DFT results

We ran optB88-vdW on HgCN2 (P2_1/c) and found that its mh* (harmonic average over directions) is 1.091 m₀.

When SrSnO3 (Imma) (+2.4% uniaxial strain along [010]) is calculated with mTASK (remark: doubtful), the mh* (harmonic average over directions) is 1.643 m₀.

When BaCaNH (P6_3mc) (uniaxial strain ε = +1.2% along [0001]) is calculated with PBEsol, the mh* (harmonic average over directions) is 1.749 m₀, the strain energy is 0.511 meV/atom and the uniaxial stress (+ tensile, − compressive) is 0.851 GPa.

We ran PBEsol on YTiTaO6 (P4_2nm) and found that its mh* (harmonic average over directions) is 2.576 m₀.

We ran PBEsol on RuAsSe (P21) and found that its mh* (harmonic average over directions) is 0.782 m₀, its Voigt–Reuss–Hill shear modulus is 97.38 GPa, its polycrystalline Young's modulus (Hill) is 241.4 GPa, its Poisson's ratio from the Hill-averaged bulk and shear moduli is 0.239 and its polycrystalline longitudinal sound velocity is 5.914 km/s.

When Lu2Si2O7 (C2/m) is calculated with TM, the mh* (harmonic average over directions) is 2.692 m₀.

We ran rVV10 on C4H6N2S4 (P-1) (pressure: 1 GPa) (remark: doubtful) and found that its mh* (harmonic average over directions) is 4.378 m₀.

When Mg2Hg3ZnS6 (P3m1) is calculated with r2SCAN, the mh* (harmonic average over directions) is 0.408 m₀.

When N2O (Pnma) (+1.12% shear strain between [001] and [100]) is calculated with mTASK (remark: doubtful), the mh* (harmonic average over directions) is 4.085 m₀.

When CsInZnSe2 (Cmme) is calculated with r2SCAN (remark: doubtful), the mh* (harmonic average over directions) is 0.236 m₀.

When C12H4F4Br2O2 (P-1) is calculated with r²SCAN+D3(BJ), the mh* (harmonic average over directions) is 2.401 m₀, the Voigt–Reuss–Hill shear modulus is 4.04 GPa, the polycrystalline Young's modulus (Hill) is 10.75 GPa and the Poisson's ratio from the Hill-averaged bulk and shear moduli is 0.330.

When Sr2AgO2I (R-3m) (lattice fixed to that of Sr2AgO2Br) is calculated with PBEsol, the mh* (harmonic average over directions) is 0.646 m₀ and the optical transition energy (median) is 6.674 eV.

We ran PBEsol on InTaO4 (Cmcm) (-2.4% isotropic strain within the (001) plane) and found that its mh* (harmonic average over directions) is 1.436 m₀, its strain energy is 8.298 meV/atom and its mean in-plane stress (negative in compression) is -3.700 GPa.

We ran rMS-RPBEl on Mg2SiO4 (P-3m1) (-2.4% biaxial strain in (0001), no Poisson relaxation) and found that its mh* (harmonic average over directions) is 3.435 m₀, its strain energy is 10.66 meV/atom and its mean in-plane stress (negative in compression) is -6.487 GPa.

We ran r2SCAN on Ba2PBr (R-3m) (remark: doubtful) and found that its mh* (harmonic average over directions) is 1.654 m₀.

We ran r2SCAN on Al2Se3 (I4_1md) and found that its mh* (harmonic average over directions) is 0.629 m₀, its Voigt–Reuss–Hill shear modulus is 18.06 GPa, its polycrystalline Young's modulus (Hill) is 44.81 GPa, its second-order elastic constant C11 is 73.54 GPa and its second-order elastic constant C12 is 12.45 GPa.

We ran r2SCAN on SrRhO6Cl (P312) and found that its mh* (harmonic average over directions) is 2.546 m₀.

When Cd2Zr3O8 (C2/m) (+1.5% biaxial strain in (010), no Poisson relaxation) is calculated with r2SCAN (remark: doubtful), the mh* (harmonic average over directions) is 1.902 m₀.

We ran r2SCAN on BeCd4S5 (I-4) (+1.5% isotropic strain within the (001) plane) and found that its mh* (harmonic average over directions) is 0.433 m₀, its strain energy is 1.806 meV/atom and its mean in-plane stress (negative in compression) is 0.933 GPa.

When Sr2CoNbO6 (Fm-3m) is calculated with MGGAC (remark: doubtful), the mh* (harmonic average over directions) is 3.270 m₀.

We ran TASK on BaHfSe3 (Amm2) and found that its mh* (harmonic average over directions) is 0.519 m₀ and its optical transition energy (median) is 4.509 eV.

When rutile SnO2 is calculated with r2SCAN, the mh* (harmonic average over directions) is 1.426 m₀.

We ran LDA+U+SOC on BaInAlO4 (I4mm) and found that its mh* (harmonic average over directions) is 1.726 m₀.

When 1T-PtS2 (P-3m1) ([11-20]–[0001] shear strain: +6.75%) is calculated with optB86b-vdW (remark: doubtful), the mh* (harmonic average over directions) is 0.500 m₀.